Computed values

Formula  Space group  System  Method  Remark  Result
CH3CHCH2 on W(110)  -  -  rev-vdW-DF2  this method missed its lab check on binding energies  harmonic free energy of adsorption at 10 Pa (200 °C) -0.56 eV; harmonic free energy of adsorption at 10 Pa (300 °C) -0.29 eV; harmonic free energy of adsorption at 10 Pa (400 °C) -0.01 eV
N at the (11-24)[1-100] symmetric tilt grain boundary in hcp Ru  -  interstitial, 1.55 solute atoms per nm²  LAK + Landauer transport  the same calculation in r2SCAN missed its lab check on pure metals' clean boundaries; may not be converged  specific resistance added to the clean boundary's -0.092 fΩ m²; specific resistance 0.657 fΩ m²; mean electron reflection probability 53.7 %; Landauer conductance per area 0.8182 ×10¹⁵ S/m²
diamond cubic elemental silicon  Fd-3m  substitutional Se dopant, charge +1, spin 1/2, about Td symmetry, nucleus: Si with 3 Si at 2.34 Å and 1 Se at 2.53 Å, with the most spin, mean of 4 alike  DD-PBE0 on HSE06 geometries  -  net spin on the atom (in its Voronoi cell) 0.108 electrons
CCC adsorbate on the Al/Ni-terminated NiAl(110) facet  -  -  rev-vdW-DF2  -  shortest bond from adsorbate C to surface Ni 1.94 Å; shortest bond from adsorbate C to surface Al 1.95 Å; longest C-C bond length within the adsorbate 1.34 Å
aluminium nitride  P63mc  wurtzite, (0001)[1-100] shear at a fixed hydrostatic pressure of 8 GPa, other stress components relaxed, stress and strain relative to the hydrostatic state  RPBE  -  true shear stress (at 1.4% shear strain) 1.58 GPa; true shear stress (at 3.5% shear strain) 3.92 GPa; true shear stress (at 7% shear strain) 7.61 GPa; true shear stress (at 10.5% shear strain) 10.9 GPa; true shear stress (at 14% shear strain) 13.6 GPa; true shear stress (at 17.5% shear strain) 15.8 GPa
gas-phase reaction Si(OEt)4 + H2S → Si(OEt)3(SH) + EtOH  -  -  CCSD(T)//PBE0-D3(BJ)  not checked against measurements; the barrier from the reactants' complex may be much higher  activation enthalpy at 298 K (one step, from separated reactants) 127.8 kJ/mol
Au  Fm-3m  Ir on Au's site  GGA-PBEsol  this method missed its lab check  relaxation volume -3.2 Å³; slope of the formation energy with tensile biaxial strain in the (111) plane 21 meV/%; slope of the formation energy with tensile strain under uniaxial stress along [100] 3 meV/%
a-InGaZnO (In:Ga:Zn = 1:4:1)  -  O atom (bonded to 2 In and 2 Ga; 3.34 Å from the defect) at interstitial H (charge -1; as H on metal; nearest metals In at 1.9 Å, In at 2.0 Å, Zn at 2.8 Å, In at 2.9 Å and Ga at 3.2 Å)  LAK on r²SCAN geometries  such values missed their lab check; a learned potential made the glass; usually not the lowest form at this charge  quadrupole coupling C_Q of ¹⁷O -3.04 MHz
gaseous InF2I⁺  -  doublet, cation of: difluoroiodoindium  ωB97X-D3(BJ)  -  In-F distance (center to ligand) 1.883 Å; In-I distance 2.781 Å; F-In-F angle 151 degrees; smallest F-In-I angle 104 degrees; largest F-In-I angle 105 degrees
thermal ALD growth of Mo on the Mo(110) surface by alternating pulses of (η5-C5H5)Mo(CO)2(NO) and O2  -  doses: 10 Pa for 2 s then 100 Pa for 10 s, with 5 s purges  a mean-field microkinetic model on r²SCAN+rVV10//rev-vdW-DF2 (worse than guessing on published processes)  this model missed its lab check; the model has no sink for the precursor's carbon, so any that stays limits growth; saturation is unsure, as dense layers rebuild the surface; no growth of Mo, with solid MoO2 favoured; that may be false, as this functional puts deposition too far uphill  net Mo growth per cycle (100 °C) 0.00 atoms/nm²; net Mo growth per cycle (200 °C) 0.00 atoms/nm²
AgCl(100) surface  -  reaction Ag* + Cl* + HNMe2(g) → Ag(NMe2)* + HCl(g) at a top Ag atom (originally bonded to 4 Cl), 1.81 nm² supercell  HSE06-D3(BJ)//r²SCAN+rVV10  not checked against measurements; includes a rearrangement of the surface; the whole slab distorted, so it may not be the real surface  reaction energy of the ligand's uptake 1.65 eV
elementary step HCOOH* + * → COOH* + H* on Ir(111)  -  -  harmonic transition-state theory on RPBE//rev-vdW-DF2  -  log10 of the forward rate constant in s⁻¹ (200 °C) 4.1; log10 of the forward rate constant in s⁻¹ (300 °C) 5.5; log10 of the forward rate constant in s⁻¹ (400 °C) 6.5; log10 of the backward rate constant in s⁻¹ (300 °C, per site at unit coverages) 0.5; log10 of the reaction probability per collision from the gas (300 °C) -11.0
the gas-phase dissociative ionization e⁻ + SiH3(OSiMe3) → SiH3⁺ + OSiMe3 + 2 e⁻  -  -  PBE0-D3(BJ)//ωB97X-D3(BJ)  not checked against measurements  thermochemical threshold energy at 0 K 13.46 eV
a free-standing (01-12) film of 14 cation layers cut from α (corundum, R-3c) Ga2O3  -  indexed on a 5.0 × 5.0 × 13.4 Å cell, bare  one-shot HSE06 on r²SCAN+rVV10 orbitals and geometries  not checked against measurements; the k-mesh can miss a band edge  ionisation energy (mean of both faces) 7.80 eV; electron affinity (mean of both faces) 3.69 eV; computed band gap (counting any surface states) 4.1 eV
amorphous HfO2 surface with OH at an areal density of 6.7 nm⁻²  -  Si atom (bonded to N and 3 C) of intact adsorbed trimethyl(pyrrolidino)silane, at a coverage of 0.84/nm²  HSE06 ΔSCF on r²SCAN+rVV10 geometries  its lab check passed, but had no case like this; one small patch, and a learned potential made the glass  core-level Si 2p3/2 binding energy (from the vacuum level of the adsorbate-free surface, calibrated to one measured line) 105.39 eV
bare rutile TiO2(110)  -  ordered monolayer of the phosphonic acid C12H27O3P (R-PO(OH)2 → RPO3H* + H*, R = dodecyl, H* on a surface anion), molecules packed at 5.23 per nm², 2 to a cell  rev-vdW-DF2  this kind of calculation missed its lab check; sensitive to the slab's thickness; such changes were mostly too negative; not every molecule is bonded to the surface; protons moved, so the layer isn't quite the equation's product  change in work function on coating (the step in the vacuum level, with no band bending) -1.60 eV
the gas-phase dissociative electron attachment e⁻ + La(OH) → La + OH⁻  -  -  ωB97M-V//ωB97X-D3(BJ)  not checked against measurements; an atom's spin-orbit lowering may be too small  thermochemical threshold energy at 0 K 3.69 eV
rutile SnO2  P42/mnm  F migration by the interstitial mechanism, path: the lowest for long-range travel along one line, charge +1  r²SCAN  a rival form or path lies close; not checked against measurements  lowest principal value of the saddle's elastic dipole less the ground state's orientation average (positive if it expands the crystal) -6.5 eV; middle principal value of the saddle's elastic dipole less the ground state's orientation average (positive if it expands the crystal) -0.1 eV; highest principal value of the saddle's elastic dipole less the ground state's orientation average (positive if it expands the crystal) 8.1 eV
gaseous Mn(CO)3  -  name: tricarbonylmanganese  binary-encounter-Bethe (BEB) theory on Hartree-Fock orbitals with an ωB97M-V threshold  not checked against measurements; Hartree-Fock's electronic state may differ from DFT's  electron-impact ionization rate coefficient (Maxwellian electrons, kT = 2 eV) 6.9e-16 m³/s; electron-impact ionization rate coefficient (Maxwellian electrons, kT = 3 eV) 3.3e-15 m³/s; electron-impact ionization rate coefficient (Maxwellian electrons, kT = 5 eV) 1.5e-14 m³/s; electron-impact ionization rate coefficient (Maxwellian electrons, kT = 10 eV) 6.7e-14 m³/s
organosilicate glass (SiCOH) with one methyl group to each Si (modelled as Si22C22O33H66)  -  reaction Si-CH3 + H2 → Si-H + CH4 of one molecule with one Si-CH3 bond, at one 1.85 Å bond picked as typical, with the attacked Si bonded to 3 O and 1 C, and the leaving C to 3 H and 1 Si at angles of 110°, 111° and 112° to the bond, with the molecule beside it, before it reacts  r²SCAN+rVV10  the glass is a bond-switching model  distance from the attacked Si to the leaving C 1.85 Å; distance from the attacked Si to the molecule's attacking H 3.67 Å; distance from the molecule's attacking H to the transferred H 0.74 Å; distance from the leaving C to the transferred H 5.20 Å
phosphorus-doped oxide (PSG) with 1 P per 8 Si (Si32P4O74 cell)  -  reaction P-O + HCl → P-Cl + H-O of one molecule with one P-O bond, lowest identified by screening such bonds  r²SCAN+rVV10  this method missed its lab check on reaction energies; the glass is a bond-switching model  reaction energy (from the free gas and the empty glass, negative if favourable) -0.23 eV
orthorhombic (Pca2_1) Hf0.5Zr0.5O2(001) ferroelectric capacitor with Ti-terminated TiN(111) electrodes at zero bias  -  8 cation planes thick, ordered alloy, rock-salt TiN strained to fit the film, abrupt single-domain model, polarization counted from cubic fluorite, polarized from bottom to top, with one O vacancy between cation planes 4 and 5 from the bottom, on a site that is threefold in the bulk, one per 79 Å², neutral cell, planes counted from the interface that the polarization points away from  r²SCAN+rVV10  not checked against measurements; the film became distorted at an interface  density of states at the Fermi level in cation plane 1 0.24 per eV per cation; density of states at the Fermi level in cation plane 2 0.014 per eV per cation; density of states at the Fermi level in cation plane 3 0.0020 per eV per cation; density of states at the Fermi level in cation plane 4 0.00047 per eV per cation; density of states at the Fermi level in cation plane 5 0.0013 per eV per cation; density of states at the Fermi level in cation plane 6 0.015 per eV per cation
silicon (amorphous, hydrogenated, 10 at.% H, cell formula H12Si108)  -  reaction Si-Si + H2 → Si-H + H-Si of one molecule with one Si-Si bond, at one 2.34 Å bond picked for a low transition state, with the attacked Si bonded to 4 Si, and the leaving Si to 4 Si at angles of 93°, 104° and 139° to the bond, before the molecule comes  r²SCAN+rVV10  a learned potential made the glass  Bader charge of the attacked Si -0.02 e; Bader charge of the leaving Si 0.07 e
Y-W co-doped m-ZrO2 (P21/c), 12.5 cat% Y and 6.25 cat% W  -  0 GPa, Zr26Y4W2O64 quasirandom supercell, single configuration  DFT-LDA  not checked against measurements  mean optical permittivity 5.35
interstitial B in amorphous Ti37Al27C36  -  initially placed in the largest voids and relaxed, averaged over sites  PBEsol on r²SCAN geometries  the same calculation in r2SCAN missed its lab check; a learned potential made the glass; the glass settled further at some sites; single hops understate the barrier to diffusion  barrier of the easiest single hop 1.20 eV; solution energy at the easiest hop's saddle (against bulk B) 1.11 eV
gas-phase electron-impact dissociative ionization Ni(CO)3(PF3) + e⁻ → CO⁺ + Ni(CO)2(PF3) + 2e⁻  -  -  B2GP-PLYP-D3(BJ)//ωB97X-D3(BJ)  not checked against measurements  thermochemical threshold energy at 0 K 15.81 eV
gas-phase dissociative ionization e⁻ + BEtCl2 → BEtCl + Cl⁺ + 2 e⁻  -  -  PBE0-D3(BJ)//ωB97X-D3(BJ)  not checked against measurements  thermochemical threshold energy at 0 K 18.13 eV
wurtzite-type AlN with lanthanum substituted on 16.7% of the cation sites  -  film orientation (0001), -2% biaxial strain, Al40La8N48 simulation cell, one quasi-random structure  HSE06 on r²SCAN+rVV10 geometries  this method missed its lab check  computed band gap (counting any defect levels) 3.6 eV
gaseous iPr-amd  -  name: the neutral radical of the N,N'-diisopropylacetamidinato ligand  ωB97X-D3(BJ)  -  least positive Hirshfeld charge on one CH3 group 0.02 e; most positive Hirshfeld charge on one CH3 group 0.04 e; Hirshfeld charge on the C atom that bears no H 0.09 e; Hirshfeld charge on each N atom -0.14 e; Hirshfeld charge on each CH group 0.04 e; lowest Hirshfeld spin population on one CH3 group -0.02
reaction of adsorbed Ti(CH3CH(CH2)CH3)(CH3)Cl2 with adsorbed H to give adsorbed Ti(CH3)Cl2 and CH3CH(CH3)CH3 on Al-terminated Al3Ti(110)  -  -  harmonic transition-state theory on optB88-vdW//rev-vdW-DF2  the same calculation in rev-vdW-DF2 missed its lab check on barriers  log10 of the forward rate constant in s⁻¹ (200 °C, per site at unit coverages) 4.3; log10 of the forward rate constant in s⁻¹ (300 °C, per site at unit coverages) 5.9; log10 of the forward rate constant in s⁻¹ (400 °C, per site at unit coverages) 7.0; log10 of the backward rate constant in s⁻¹ (300 °C, per site at unit coverages) 1.7
amorphous carbon-doped silicon oxide (SiCOH) with a methyl/Si molar ratio of one third (represented by Si30C10O55H30)  -  one H2 molecule, guest stationary in the most stable position of one cell, its centre 2.97 Å from the nearest atom of the empty glass, nearest guest–host pair H–O at 2.78 Å  r²SCAN+rVV10  the glass is a bond-switching model  Bader charge of the molecule 0.00 e; bond length in the molecule 0.746 Å; largest displacement of an atom of the glass 0.08 Å; strain energy of the glass 0.00 eV
hydroxylated α-cristobalite SiO2(101) (single silanols, 4.9 OH/nm²)  -  band of the O-H stretch of OH bonded to Hf (the 3rd highest in wavenumber of 3 such; one mode per cell) at the reacting site before the step Hf-O-H* + SiCl4 → Hf-O-SiCl3* + HCl (earlier: HfCl4 binds at O-H and loses Cl as HCl, then H2O replaces the grafted group's Cl with OH, releasing HCl (three times)), 1.6 nm² surface cell  r²SCAN+rVV10  -  mean length of the stretching bonds 0.962 Å; Cartesian force constant between the bond's two atoms (along the bond) 49.6 eV/Å²